chlorine substituting for oxygen in amorphous indium gallium zinc oxide (In:Ga:Zn = 4:1:1), O site with d(O–Ga) = 2.07 Å and d(O–In) = 2.18, 2.19, 2.20 Å in the defect-free cell | HSE06 (relaxed in HSE06) (remark: a learned potential made the glass; not checked against measurements; one site in one model) | O vacancy filling energy relative to ½Cl2 (q = +2 empty, q = +1 filled, E_F at the CBM, negative if exothermic): -0.34 eV